Calculated properties

Compound  System  Theory  Remark  Result
non-crystalline HfO2 with 6.7 surface OH groups per square nanometer  reaction Ru(dmbd)(CO)3 → Ru(dmbd)(CO)2* + CO (Ru(dmbd)(CO)3 = tricarbonyl(2,3-dimethylbutadiene)ruthenium), 1.19 nm² cell  optB88-vdW//r²SCAN+rVV10  not checked against measurements; one patch of a glass that a learned potential made  reaction energy (from the separated reactants to the separated products, with the surface annealed) 0.25 eV
bare TiN(100)  reaction [C4H9S]* + InMe3 → Me* + [C4H9S]InMe2 (InMe3 = trimethylindium) at a full inhibitor layer of butanethiol (bound by BuSH → C4H9S* + ½ H2; 5.6 per nm²), less one molecule per cell,, 1.78 nm² cell, gas at 10 Pa  transition-state theory on r²SCAN+rVV10  not checked against measurements; in the adsorbed product the ligand only bridges to the surface; the reference layer relaxed to a lower form; the separated products may be too high; with estimated vibrations  log10 of the prefactor of desorption of the gaseous product in s⁻¹ (250 °C) 20.0; log10 of the rate constant of desorption of the gaseous product in s⁻¹ (250 °C) 6.1
bare Cu(111)  reaction [C4H9S]* + TiBr4 → Br* + [C4H9S]TiBr3 at a full inhibitor layer of butanethiol (bound by BuSH → C4H9S* + ½ H2; 6.1 per nm²), less one molecule per cell,, 1.48 nm² cell  optB88-vdW//r²SCAN+rVV10  not checked against measurements  reaction energy (from the separated reactants to the separated products) 1.05 eV
non-crystalline SiO2 with 4.1 surface OH groups per square nanometer  H2 adsorbed on a full inhibitor layer of butanoic acid (bound by nPrCOOH + OH* → C4H7O2* + H2O; 3.4 per nm²), 1.45 nm² cell  transition-state theory on r²SCAN+rVV10  this method missed its lab check on layers' densities and losses; one patch of a glass that a learned potential made; the slab has a lower form  Arrhenius activation energy of molecular desorption (250 °C) 0.00 eV; log10 of the prefactor of molecular desorption in s⁻¹ (250 °C) 12.8; log10 of the rate constant of molecular desorption in s⁻¹ (150 °C) 12.7; log10 of the rate constant of molecular desorption in s⁻¹ (250 °C) 12.7; log10 of the rate constant of molecular desorption in s⁻¹ (350 °C) 12.7; log10 of the rate constant of molecular desorption in s⁻¹ (450 °C) 12.7